Calculated properties

At the DFT-PBEsol level, InGaPSb (Cm) shows an average volume per atom of 26.8 Å³/atom. At the DFT (LDA) level, a two-dimensional (2D) nanosheet of NbWS2Te2 (Cm) (1-layer) shows a DOS within ~0.2 eV of E_F of 0.689 states/eV per atom. According to MS2, BiSbMnFeO6 (R3) (remark: doubtful: the run may have ended in a false, metastable or unconverged electronic or spin state) has a calculated bandgap of 0.00 eV. At the PBE0@PBE level, CaZrTa2O8 (C2) shows a calculated maximum bandgap in the neighbourhood of the Fermi energy of 6.213 eV and a calculated occupied-unoccupied gap of 6.213 eV. At the DFT-PBEsol level, Ag2In3(10-10) (P-3m1) (film thickness 12.2 Å) shows a DOS within ~0.2 eV of E_F of 0.479 states/eV per atom. At the DFT-PBE level, C substituting for N in sodium nitrite (NaNO2) (Imm2) (1/8 substitution) (remark: doubtful: it includes the strain energy of another functional's geometry) shows a ΔE_sub of -0.75 eV. According to PBE+D3(BJ), a two-dimensional (2D) nanosheet of Bi2SSeTe (R3m) (number of layers: 3) has a cleavage energy E_cl of 0.49 J/m2. According to DFT-PBEsol, KGaF4 (I-4m2) has a m_e* of 0.68 mₑ. At the DFT-PBE level, BaZrFe4P4(0 1 0) (C2/m) (film thickness 7.7 Å) (remark: doubtful) shows a mean nearest-neighbour (NN) spacing of 2.290 Å, a height difference between the highest and lowest nuclei in the film of 7.782 Å and a shortest interatomic distance of 2.095 Å. According to PBE+D3(BJ), a two-dimensional (2D) nanosheet of Bi4SSeTe4 (C2/m) (1-layer) has a mean nearest-neighbour (NN) spacing of 3.028 Å, an out-of-plane distance between the outermost atoms of 7.258 Å, a lattice parameter along the a axis of 4.247 Å and a unit cell dimension b of 7.357 Å. According to PBE+U, titania-B(1 0 0) (film thickness 17.3 Å) has an electron affinity χ of 4.27 eV. As measured, TiO2 (rutile, P42/mnm) has an electron affinity of 4 eV (single crystal, derived from Au barrier height, assuming effective mass 9 m0, Au Schottky barrier). According to DFT-PBEsol, Cs2AgInBr3Cl3 (Fmm2) has a calculated bandgap of 0.31 eV. At the DFT-PBE level, CdHg2STe2(11-20) (P3m1) (film thickness 9.1 Å) shows an electron affinity χ of 4.33 eV. At the DFT-r2SCAN level, a two-dimensional (2D) nanosheet of In3Al3Se4Te2 shows an orientationally averaged effective hole mass (harmonic average) of 0.291 mₑ. According to r2SCAN+D3(BJ), rutile stannic oxide has an E_f of -1.93 eV/atom. When SnO2 (P42/mnm) is measured, the formation enthalpy is -138.8 kcal/mol (rutile). At the SevenNet-0 (machine-learned potential) level, Hf3Fe3Pb2Ge (P-6) shows an average volume per atom of 18.0 Å³/atom. At the DFT-PBEsol level, the (100) surface of Al6P3As2Sb (C2) (18.0 Å film) shows an E_vac − E_VBM of 5.28 eV. At the PBE+D3 level, a two-dimensional (2D) nanosheet of indium monotelluride (InTe) (P63/mmc) (number of layers: 2) shows an electron affinity χ of 3.97 eV. At the EAM (force field) level, W3Mo2(0 1 0) (Fmmm) (film thickness 9.0 Å) shows a surface energy σ of 2.40 J/m2. At the DFT-r2SCAN level, HfTa2Si6(0 0 1) (C222) (film thickness 13.3 Å) shows a WF of 4.16 eV. At the PET-MAD-S 1.6 (machine-learned potential) level, HfSiC2(11-20) (R3m) (film thickness 8.3 Å) shows a surface energy σ of 1.62 J/m2. According to PBE0@PBE, BiGaO3 (R3c) has a calculated bandgap of 4.94 eV. According to DFT-PBE, Li4CaB2O6 (Pnnm) has an average volume per atom of 10.2 Å³/atom. According to DFT-PBE, GaAl2As3 (Imm2) has an E_f of -0.44 eV/atom. At the DFT-PBE level, AlPb11S4Se4Te4 (P3m1) (remark: doubtful: the moment doesn't fit the electron count, so bands are partly filled on this k-mesh) shows a maximum local spin moment of 0.050 μB. According to DFT-r2SCAN, a (11-20) slab of cesium hexafluoroarsenate (CsAsF6) (R-3) (film thickness 7.4 Å) has an E_vac − E_VBM of 9.75 eV. According to r2SCAN+rVV10, AlInSbBi (Pmm2) has a calculated bandgap of 0.00 eV. At the PBE0@PBE level, SnGeO4(1 0 0) (P-421m) (film thickness 4.7 Å) shows an electron affinity χ of 5.04 eV. According to r2SCAN+rVV10, the (11-20) surface of PbCdSSe (R3m) (6.3 Å film) has a surface energy σ of 0.45 J/m2. According to DFT-PBE, TiMoN2(10-10) (P-3m1) (film thickness 9.9 Å) has a mean nearest-neighbour (NN) spacing of 2.088 Å, a height difference between the highest and lowest nuclei in the film of 8.690 Å and a shortest interatomic distance of 1.974 Å. According to DFT-PBE, K2WBrCl5 (I4mm) (remark: doubtful) has a DOS within ~0.4 eV of E_F of 0.771 states/eV per atom. At the HSE06@PBE level, cadmium selenite (CdSeO3) (Pnma) shows a calculated maximum bandgap in the neighbourhood of the Fermi energy of 4.591 eV and a calculated occupied-unoccupied gap of 4.591 eV.